Simulation summary

Calculations on the H–S complex (H$_\text{i}$–S$_\text{Si}$) in Si-I (charge +1, atom: S with 3 Si at 2.33 Å, part of the defect) with PBEsol ΔSCF on r2SCAN geometries (remark: such values missed their lab check, which had only other elements; one k-point can split like atoms by about 0.3 eV; less sure, as charge may have moved towards the hole) yield a core-level S 2p binding-energy shift (relative to S on Si's site at charge 0) of 0.49 eV.

Calculations on the H–H complex (H$_\text{i}$–H$_\text{i}$) in 2H-WS$_{2}$ in P6$_{3}$/mmc (2H polytype, at the measured lattice, charge 0, atom: S with 3 W at 2.38 to 2.40 Å, 2.1 Å from the defect) with PBEsol ΔSCF on r2SCAN geometries (remark: such values missed their lab check, which had only other elements) yield a core-level S 2p binding-energy shift (relative to the perfect crystal) of 0.06 eV.